## Al₂O₃ on the As-terminated In₀.₅Ga₀.₅As(001) surface, As dangling bond (backed by one Al, one Ga and one In) with added OH (charge -1; spin moment 1 μB; 0.1 Å into the In0.5Ga0.5As from the interface; nearest its centre are H at 1.2 Å, O at 1.3 Å and Al at 1.7 Å) in a stack
PBEsol on HSE06 geometries results
remark: atoms' shifts narrowly missed their lab check; one small model of the interface; the alloy is an ordered stand-in; the passivant doesn't stay bonded at the defect; the defect has rebonded away from its first site
defect-induced Al 2p BE shift in the initial-state approximation (one atom, 3.3 Å from the defect center): -0.17 eV
defect-induced O 1s BE shift in the initial-state approximation (one atom, 3.6 Å from the defect center): -0.32 eV
defect-induced Al 2p BE shift in the initial-state approximation (one atom, 3.7 Å from the defect center): -0.09 eV
defect-induced In 3d BE shift in the initial-state approximation (one atom, 3.7 Å from the defect center): -0.02 eV
defect-induced As 3d BE shift in the initial-state approximation (one atom, 3.8 Å from the defect center): -0.01 eV
defect-induced Al 2p BE shift in the initial-state approximation (one atom, 3.9 Å from the defect center): -0.07 eV

## amorphous Al2O3 on amorphous SiO2, O vacancy with added 2 H (charge 0; 0.8 Å into the amorphous Al2O3 from the interface; nearest its centre are H at 0.7 Å, H at 1.2 Å and Al at 1.7 Å) in a stack
PBEsol on HSE06 geometries results
remark: atoms' shifts narrowly missed their lab check; one small model of the interface
initial-state contribution to the defect-induced Al 2p binding-energy shift ΔEB of an individual atom 3.5 Å from the defect center (algebraically lower of 2 distinct shifts at that distance): 0.11 eV
defect-induced Al 2p XPS binding energy shift in the initial-state approximation for the one atom of the higher-valued of 2 types located 3.5 Å from the center of the defect: 0.19 eV
defect-induced O 1s BE shift in the initial-state approximation (one atom, 3.5 Å from the defect center): -0.06 eV
defect-induced O 1s BE shift in the initial-state approximation (one atom, 3.9 Å from the defect center): 0.09 eV
defect-induced O 1s BE shift in the initial-state approximation (one atom, 4.0 Å from the defect center): 0.15 eV
defect-induced Al 2p BE shift in the initial-state approximation (one atom, 4.1 Å from the defect center): 0.11 eV

## amorphous Al₂O₃ on an amorphous InGaZn₄O₇ substrate, interstitial O (charge -2; 0.3 Å into the amorphous Al2O3 from the interface; nearest its centre are O at 0.0 Å, Al at 1.8 Å and Al at 1.8 Å) in a stack
PBEsol on HSE06 geometries results
remark: atoms' shifts narrowly missed their lab check; one small model of the interface; includes a wider rearrangement of the stack; atoms move off their sites
initial-state contribution to the defect-induced Al 2p binding-energy shift ΔEB of an individual atom 1.8 Å from the defect center (algebraically lower of 2 distinct shifts at that distance): -1.33 eV
defect-induced Al 2p XPS binding energy shift in the initial-state approximation for the one atom of the higher-valued of 2 types located 1.8 Å from the center of the defect: -0.37 eV
defect-induced In 3d BE shift in the initial-state approximation (one atom, 2.1 Å from the defect center): -0.26 eV
initial-state contribution to the defect-induced O 1s binding-energy shift ΔEB of an individual atom 2.7 Å from the defect center (algebraically lower of 2 distinct shifts at that distance): -1.81 eV
defect-induced O 1s XPS binding energy shift in the initial-state approximation for the one atom of the higher-valued of 2 types located 2.7 Å from the center of the defect: -0.21 eV
defect-induced O 1s BE shift in the initial-state approximation (one atom, 2.8 Å from the defect center): -0.26 eV

## Ti₃AlC(001)/monoclinic HfO₂(001)/Ti₃AlC(001), C on O's site (1.5 Å outside the electrode's outer plane; nearest its centre are C at 0.0 Å, Al at 2.0 Å and Hf at 2.1 Å) in a stack
PBEsol on r2SCAN geometries results
remark: atoms' shifts narrowly missed their lab check; one small model of the interface; atoms move off their sites; the stack's own moments are left out
defect-induced Al 2p BE shift in the initial-state approximation (one atom, 2.0 Å from the defect center): -0.13 eV
defect-induced Hf 4f BE shift in the initial-state approximation (one atom, 2.1 Å from the defect center): -0.97 eV
defect-induced Ti 2p BE shift in the initial-state approximation (one atom, 2.2 Å from the defect center): -0.28 eV
defect-induced Hf 4f BE shift in the initial-state approximation (one atom, 2.2 Å from the defect center): -0.46 eV
defect-induced Ti 2p BE shift in the initial-state approximation (one atom, 2.6 Å from the defect center): 0.34 eV
defect-induced O 1s BE shift in the initial-state approximation (one atom, 3.1 Å from the defect center): 0.04 eV

## amorphous Al₂O₃ film with Mo(110) top and bottom electrodes and 6.2 × 10¹⁴ cm⁻² of extra oxygen, Al on Mo's site (1.0 Å outside the electrode's outer plane; nearest its centre are Al at 0.0 Å, O at 1.8 Å and O at 1.9 Å) in a stack
PBEsol on r2SCAN geometries results
remark: atoms' shifts narrowly missed their lab check; one small model of the interface; the stack has a lower, rebuilt form
defect-induced Al 2p BE shift in the initial-state approximation (one atom, 3.1 Å from the defect center): -0.04 eV
initial-state contribution to the defect-induced Mo 3d binding-energy shift ΔEB of an individual atom 3.2 Å from the defect center (algebraically lower of 2 distinct shifts at that distance): -0.07 eV
defect-induced initial-state Mo 3d binding-energy shift averaged over 2 atoms 3.2 Å from the defect center (higher-valued of 2 site types at that distance): 0.01 eV
defect-induced O 1s BE shift in the initial-state approximation (one atom, 3.3 Å from the defect center): -0.18 eV
defect-induced Mo 3d BE shift in the initial-state approximation (one atom, 3.4 Å from the defect center): -0.08 eV
mean initial-state Mo 3d core-electron binding energy shift (ΔCEBE) induced by the defect on 2 atoms lying 3.5 Å from its centre: -0.07 eV

## amorphous Al₂O₃ on an amorphous InGa₃Zn₂O₈ substrate, O vacancy (charge 0; 1.9 Å into the amorphous Al2O3 from the interface; nearest its centre are Ga at 1.8 Å, Al at 2.0 Å and Al at 2.3 Å) in a stack
PBEsol on HSE06 geometries results
remark: atoms' shifts narrowly missed their lab check; one small model of the interface
defect-induced Al 2p BE shift in the initial-state approximation (one atom, 2.8 Å from the defect center): 0.29 eV
mean initial-state O 1s core-electron binding energy shift (ΔCEBE) induced by the defect on 2 atoms lying 2.8 Å from its centre: 0.54 eV
mean initial-state O 1s core-electron binding energy shift (ΔCEBE) induced by the defect on 2 atoms lying 2.9 Å from its centre: 0.42 eV
defect-induced Al 2p BE shift in the initial-state approximation (one atom, 3.0 Å from the defect center): 0.21 eV
defect-induced O 1s BE shift in the initial-state approximation (one atom, 3.0 Å from the defect center): 0.32 eV
defect-induced O 1s BE shift in the initial-state approximation (one atom, 3.1 Å from the defect center): 0.07 eV

## Hf₀.₅Zr₀.₅O₂ (orthorhombic, (100) orientation) on Al₂O₃ (amorphous), O vacancy (charge -1; spin moment 1 μB; at the interface; nearest its centre are Al at 2.1 Å, Hf at 2.1 Å and Zr at 2.1 Å) in a stack
PBEsol on HSE06 geometries results
remark: atoms' shifts narrowly missed their lab check; one small model of the interface; the alloy is an ordered stand-in
defect-induced Al 2p BE shift in the initial-state approximation (one atom, 2.1 Å from the defect center): -0.29 eV
defect-induced Hf 4f BE shift in the initial-state approximation (one atom, 2.1 Å from the defect center): -0.47 eV
defect-induced Zr 3d BE shift in the initial-state approximation (one atom, 2.1 Å from the defect center): -1.11 eV
defect-induced Al 2p BE shift in the initial-state approximation (one atom, 2.3 Å from the defect center): -0.08 eV
defect-induced O 1s BE shift in the initial-state approximation (one atom, 2.4 Å from the defect center): -0.02 eV
defect-induced O 1s BE shift in the initial-state approximation (one atom, 2.5 Å from the defect center): -0.12 eV